{"formula": "SrLaFeSnO6", "sg": "Pc", "xc": "HSE06", "remark": "not the ground state", "net magnetic moment [μB per atom]": 0.5}
{"formula": "SrMgHg2In2", "sg": "P-3m1", "case": "on the lattice of SrMgAg2In2", "xc": "r2SCAN", "density of states within about 0.2 eV of the Fermi level [states/eV per atom]": 0.319}
{"formula": "MgInN", "sg": "P4/nmm", "xc": "rev-vdW-DF2", "volume [Å³ per atom]": 16}
{"formula": "MgMnMo2O8", "sg": "P2", "xc": "r2SCAN", "volume [Å³ per atom]": 11}
{"formula": "MgCdZnPbS4", "sg": "I-4", "xc": "r2SCAN", "formation energy [eV per atom]": -0.9}
{"formula": "Mn3Pd", "sg": "P-4m2", "xc": "BEEF-vdW", "calculated band gap [eV]": 0.0}
{"formula": "NiPtAg4Cu10", "sg": "Pm", "case": "+1.5% uniaxial strain along [001]", "xc": "r2SCAN", "lattice constant a [Å]": 4.585, "lattice constant b [Å]": 2.677, "lattice constant c [Å]": 17.41, "density [g/cm³]": 10.30, "mean distance to the nearest neighbour [Å]": 2.570, "shortest distance from Ag to its first shell of neighbours [Å]": 2.647}
{"formula": "Pt2In", "sg": "I4/mmm", "case": "at 15 GPa", "xc": "r²SCAN+SOC", "volume [Å³ per atom]": 16}
{"formula": "Cd5Hg3S7Te", "sg": "Cm", "xc": "HSE06", "mean distance from the Hg site to its 4 nearest neighbours [Å]": 2.597}
{"formula": "La2Cu2Ag", "sg": "Immm", "xc": "r2SCAN", "formation energy [eV per atom]": -0.2}
{"formula": "Ga2SeSTe", "sg": "Cc", "xc": "LAK", "onset of strong absorption (10 per μm) [eV]": 2.901, "reflectance at 589 nm [%]": 21.98, "refractive index at 589 nm": 2.765, "extinction coefficient at 589 nm": 0.000, "refractive index at 193 nm": 1.999, "extinction coefficient at 193 nm": 1.795}
{"formula": "CoNi2Cu3Al6", "sg": "Pm", "case": "+3% biaxial strain in the (001) plane", "xc": "r2SCAN", "density of states within about 0.4 eV of the Fermi level [states/eV per atom]": 0.276, "spin polarisation near the Fermi level [%]": -11.27, "largest spin moment on one atom [μB]": 0.947}
{"formula": "NiIn4Ag", "sg": "P4/mmm", "xc": "PBEsol+DMFT", "largest lasting moment of a d shell in the paramagnet [μB]": 0.055, "largest instantaneous moment of a d shell [μB]": 0.928, "mass enhancement of the quasiparticles": 1.104}
{"formula": "HfTi3C2N2", "sg": "Pmmm", "xc": "GFN1-xTB (tight binding)", "remark": "without LO-TO splitting", "highest zone-center phonon frequency [cm⁻¹]": 609}
{"formula": "TiNbMn4", "sg": "F-43m", "xc": "optB88-vdW", "density of states within about 0.2 eV of the Fermi level [states/eV per atom]": 1.421, "spin polarisation near the Fermi level [%]": 10.45, "largest spin moment on one atom [μB]": 0.768}
{"formula": "LaYAl2", "sg": "P4/mmm", "xc": "PET-OMat-S (machine-learned potential)", "elastic constant C44 [GPa]": 54.99, "Poisson's ratio (Hill average)": 0.268}
{"formula": "PbZnSeTe", "sg": "P2/m", "xc": "SOGGA", "volume [Å³ per atom]": 25}
{"formula": "tetragonal calcium tungsten oxide", "case": "+3% uniaxial strain along [001]", "xc": "r2SCAN", "mean transverse strain [%]": -0.613}
{"formula": "YRh2P2", "sg": "P4/nmm", "case": "+2% uniaxial strain along [001], other dimensions held", "xc": "PBEsol", "density of states within about 0.2 eV of the Fermi level [states/eV per atom]": 0.488, "energy relative to the unstrained cell [meV/atom]": 4.737, "uniaxial stress, positive in tension [GPa]": 5.085}
{"formula": "PdCuAuIn", "sg": "Pmmm", "xc": "SevenNet-0 (machine-learned potential)", "volume [Å³ per atom]": 17}
{"formula": "TiCo6Ge6", "sg": "P6/mmm", "case": "-2.25% uniaxial strain along [0001]", "xc": "r2SCAN", "calculated band gap [eV]": 0.0}
{"formula": "C16H12N8S2", "sg": "P-1", "xc": "r²SCAN+D3(BJ)-ATM", "formation energy [eV per atom]": 0.1}
{"formula": "SrMgNi2Si2", "sg": "P-3m1", "xc": "r2SCAN", "density [g/cm³]": 4.524, "mean distance to the nearest neighbour [Å]": 2.555, "lattice constant a [Å]": 4.106, "lattice constant c [Å]": 7.178, "mean distance from the Ni site to its 7 nearest neighbours [Å]": 2.471}
{"formula": "MgAgAlSe3", "sg": "Cm", "case": "-1% uniaxial strain along [010]", "xc": "HSE06", "calculated smallest direct gap [eV]": 1.923, "hole mass (harmonic mean over directions) [m_e]": 0.875, "energy relative to the unstrained cell [meV/atom]": 0.445, "uniaxial stress, positive in tension [GPa]": -0.565}
{"formula": "Y2CuZn4Ga3", "sg": "P-4m2", "case": "-2% biaxial strain in the (100) plane", "xc": "r²SCAN+SOC", "calculated band gap [eV]": 0.0}
{"formula": "Ti4Al3", "sg": "P6/mmm", "case": "+2% uniaxial strain along [11-20]", "xc": "vdW-DF-C09", "density of states within about 0.2 eV of the Fermi level [states/eV per atom]": 0.600}
{"formula": "ZrCuAl", "sg": "Imma", "xc": "r²SCAN+rVV10", "volume [Å³ per atom]": 16}
{"formula": "In5P2Bi2Sb", "sg": "C2", "case": "+1.5% biaxial strain in the (001) plane", "xc": "r2SCAN", "volume [Å³ per atom]": 33}
{"formula": "CaLaFe4Ge4", "sg": "P4/mmm", "xc": "PBEsol", "density of states within about 0.2 eV of the Fermi level [states/eV per atom]": 0.939, "spin polarisation near the Fermi level [%]": -49.29, "shear modulus (Hill average) [GPa]": 52.85, "Young's modulus (Hill average) [GPa]": 137.3, "elastic constant C11 [GPa]": 200.3, "elastic constant C12 [GPa]": 65.35}
{"formula": "BaYLiS3", "sg": "P21/m", "xc": "MACE-MPA-0 (machine-learned potential)", "lowest optical phonon at the zone centre (negative if imaginary) [cm⁻¹]": 51.99}
{"formula": "Co6SiSb", "sg": "P4/mmm", "case": "-1.5% uniaxial strain along [001]", "xc": "PBEsol+DMFT", "largest lasting moment of a d shell in the paramagnet [μB]": 0.593, "largest instantaneous moment of a d shell [μB]": 1.520, "mass enhancement of the quasiparticles": 1.736}
{"formula": "Hf3WSi2C6", "sg": "P3m1", "xc": "MACE-MPA-0 (machine-learned potential)", "lowest optical phonon at the zone centre (negative if imaginary) [cm⁻¹]": 24.18}